Simulation summary

Mg₆MnN₅ (No. 193)
functional: DFT (r2SCAN)
quadrupole coupling size (Mn): 6.49 MHz
highest NQR line (Mn): 1.95 MHz

Cl₂Co₂O₄Sr₃ (No. 139)
functional: r²SCAN+U
quadrupole coupling size (O): 3.86 MHz
highest NQR line (O): 1.09 MHz
field gradient Vzz (Cl): 0.64 ×10²¹ V/m²
field gradient's asymmetry (Cl): 0.00
quadrupole coupling size (Cl): 1.26 MHz
highest NQR line (Cl): 0.632 MHz

Ca4RuO6 (R-3c)
functional: DFT (r2SCAN)
quadrupole coupling size (O): 3.66 MHz
highest NQR line (O): 1.05 MHz

Rh5Ga2Ge (Pbam)
functional: DFT (r2SCAN)
quadrupole coupling size (Ge): 30.0 MHz
highest NQR line (Ge): 4.95 MHz

ClNRb (No. 14)
functional: r²SCAN+rVV10
quadrupole coupling size (N): 5.57 MHz
highest NQR line (N): 4.22 MHz
field gradient Vzz (Cl): -0.26 ×10²¹ V/m²
field gradient's asymmetry (Cl): 0.57
quadrupole coupling size (Cl): 0.518 MHz
highest NQR line (Cl): 0.273 MHz

LiLaGeO4 (Pbcn)
functional: DFT (r2SCAN)
quadrupole coupling size (La): 39.1 MHz
highest NQR line (La): 8.36 MHz
field gradient Vzz (Ge): -5.38 ×10²¹ V/m²
field gradient's asymmetry (Ge): 0.03
quadrupole coupling size (Ge): 25.5 MHz
highest NQR line (Ge): 4.25 MHz

AgCl₆HfK (No. 163)
functional: r²SCAN+rVV10
quadrupole coupling size (Cl): 11.4 MHz
highest NQR line (Cl): 6.16 MHz

AlBaSn₂ (No. 63)
functional: DFT (r2SCAN)
quadrupole coupling size (Al): 2.33 MHz
highest NQR line (Al): 0.628 MHz

BaCaPd (No. 51)
functional: r²SCAN+rVV10
quadrupole coupling size (Ca): 2.35 MHz
highest NQR line (Ca): 0.492 MHz
field gradient Vzz (Pd): 3.48 ×10²¹ V/m²
field gradient's asymmetry (Pd): 0.92
quadrupole coupling size (Pd): 55.5 MHz
highest NQR line (Pd): 14.9 MHz

Ca2NI (P63/mmc)
functional: DFT (r2SCAN)
quadrupole coupling size (N): 0.401 MHz
highest NQR line (N): 0.301 MHz
field gradient Vzz (I): 23.3 ×10²¹ V/m²
field gradient's asymmetry (I): 0.00
quadrupole coupling size (I): 387 MHz
highest NQR line (I): 116 MHz

Ba2MnPd3As4 (P-4m2)
functional: DFT (r2SCAN)
quadrupole coupling size (Mn): 15.5 MHz
highest NQR line (Mn): 4.65 MHz

Ba6As3Br2Cl (P-3m1)
functional: r²SCAN+rVV10
quadrupole coupling size (Cl): 3.63 MHz
highest NQR line (Cl): 1.82 MHz

C₂H₉N₄NaO₃S (No. 2)
functional: r²SCAN+rVV10
quadrupole coupling size (S): 38.7 MHz
highest NQR line (S): 19.7 MHz

Au₂CsRbTe₄Zr (No. 3)
functional: r²SCAN+rVV10
quadrupole coupling size (Rb): 5.13 MHz
highest NQR line (Rb): 2.59 MHz
field gradient Vzz (Zr): 1.27 ×10²¹ V/m²
field gradient's asymmetry (Zr): 0.04
quadrupole coupling size (Zr): 5.42 MHz
highest NQR line (Zr): 1.63 MHz

Pd2Cu5Al (Pbam)
functional: DFT (r2SCAN)
quadrupole coupling size (Al): 6.43 MHz
highest NQR line (Al): 1.93 MHz

CrInO₆Sr₃ (No. 167)
functional: r²SCAN+U
quadrupole coupling size (In): 194 MHz
highest NQR line (In): 32.4 MHz
field gradient Vzz (Cr): -0.31 ×10²¹ V/m²
field gradient's asymmetry (Cr): 0.00
quadrupole coupling size (Cr): 1.13 MHz
highest NQR line (Cr): 0.565 MHz